LAK with a full core hole on r²SCAN geometries run on amorphous Ga-Zn mixed oxide with a molar Ga-to-Zn ratio of 1:2, O atom (of a hydroxyl; neighbours Ga at 1.88 Å (which has 4 O), Zn at 1.96 Å (4 O); H at 0.993 Å; 0.99 Å from the defect) at interstitial H (charge +1; as a hydroxyl; nearest metals Zn at 2.4 Å, Ga at 2.4 Å, Zn at 2.5 Å, Zn at 2.7 Å and Ga at 2.9 Å), 1 eV broadening applied, energy calibrant: measured ZnO peak (remark: not checked against measurements; a learned potential made the glass) finished: oxygen K-edge photoabsorption cross section at peak 1 of 2 = 0.85 Mb, absolute height of the 2nd of 2 peaks in the oxygen K-edge absorption spectrum = 1.61 Mb
HSE run on hydrogen interstitial near the heterointerface of an amorphous HfO2 film on amorphous Al2O3, depth of 1.1 Å in amorphous Al2O3 from interface 1, 1 O neighbor(s) in charge state +1, 1 Al and 1 Hf neighbor(s) in charge state -1 (remark: one site in one model; its depth differs with its charge; this method missed its lab check) finished: disproportionation energy U_eff for 2 D^q → D^(q+1) + D^(q−1), q = 0 = -3.51 eV
RPBE run on diffusion of the pair of substitutional P and a vacancy on Ru sites along the Σ9 (221)[1-10] symmetric tilt grain boundary in CsCl-type RuAl (remark: not checked against measurements; the defect's lowest form includes an antisite, and might come apart; a path might leave an antisite behind) finished: migration barrier E_m, [1-10] direction = 1.99 eV, migration barrier E_m, [11-4] direction = 2.74 eV, lowest-direction migration energy relative to bulk = -0.26 eV, migration barrier in the easiest direction minus the bulk's, plus the segregation energy = -2.75 eV
r²SCAN molecular dynamics run on InGaAs2, knocked-on gallium atom, ZB with CuAu ordering, 4 As nearest neighbours, 144-atom cell, 0 K, PKA direction [0.33 -1 -0.5], 25° off the nearest-neighbour bond, straight-line miss distance 1.0 Å at the As atom 2.3 Å ahead (remark: not checked against measurements; the damage lies in a narrow window, as a stronger kick left none) finished: E_d (any lasting lattice damage) = 11.4 eV, minimum recoil energy to create a vacancy–interstitial pair of either the recoiling atom or another atom = 23.7 eV
ωB97X-D3(BJ) run on gas-phase addition MoO2(acac)2 + BH3 → MoH(O)(BH2O)(acac)2, acac: acetylacetonate finished: net atomic charge of Mo in the product from Hirshfeld population analysis = 0.88 e, net atomic charge of B in the product from Hirshfeld population analysis = 0.15 e
DD-RSH-CAM run on Al4Sb3As [#215], platinum-for-aluminum substitution, ordered phase of the alloy finished: d_min(Pt–As), q = -2 = 2.45 Å, distance of the Pt atom from the lattice site, charge -2 = 0.14 Å
r²SCAN+rVV10 run on Mg and Si co-doped wurtzite GaN (16.7% and 16.7% of cation sites, respectively), (0001) thin film, in-plane biaxial strain +2%, one Ga32Mg8Si8N48 quasirandom supercell, homogeneous ferroelectric switching along the path through the planar h-BN-like configuration finished: average anion displacement relative to the cations = 1.185 Å, effective charge per anion over the polarization reversal path = -3.05 e
HSE06 on r²SCAN+rVV10 geometries run on Be and Ti co-doped wurtzite AlN (25% and 25% of cation sites, respectively), zero stress, one Al24Be12Ti12N48 SQS supercell, best unconstrained minimum-energy path found for switching 48 f.u. (remark: not checked against measurements) finished: switching barrier E_b = 48.8 meV per formula unit
rev-vdW-DF2 run on H adatom on Si-terminated RhSi(011) (MnP type, b < a < c setting) with 18.9 F nm⁻² preadsorbed, supercell area of 1.58 nm² (remark: this method missed its lab check on clean surfaces; the surface itself rearranges; the layer rearranges into a lower form than its reference; an adsorbed state may be short-lived; may include a further rebuilding of the surface) finished: formation energy referenced to gas-phase H2 = 2.29 eV, change in adsorbate binding energy from the clean surface (positive = weakened, negative = strengthened) = 2.58 eV
optB88-vdW//rev-vdW-DF2 run on *SiH4 → *SiH3 + *H on Ru(10-15) predosed with oxygen to 8.9 atoms nm⁻², supercell area of 1.35 nm² (remark: the same calculation in rev-vdW-DF2 missed its lab check on clean surfaces' barriers; the layer rearranges into a higher form than its reference, and a lower one may exist; the search may have missed a lower arrangement of the layer; the saddle is mainly another motion than the bond's breaking) finished: E_a of the reverse step, with the products adsorbed apart as the reference = 0.77 eV, apparent activation energy relative to the gas-phase reactant = -0.96 eV
HSE06 on r²SCAN+rVV10 geometries run on tetragonal (P42/nmc) Hf0.5Zr0.5O2 with La on 3.12% of the cation sites, Gd on 3.12% of the cation sites and compensating vacancies on 1.56% of the O sites, stress-free, one quasi-random Hf15Zr15LaGdO63 cell (remark: not checked against measurements; the tetragonal cell is distorted, and is tetragonal only on average; 4f levels left out) finished: calculated energy gap (counting any defect levels) = 5.59 eV
r²SCAN+rVV10 run on individual Na atom on the (100) surface of Al (remark: this method missed its lab check on metal adatoms) finished: adatom adsorption energy, E_ads = E(slab+atom) − E(slab) − E(atom) = -1.819 eV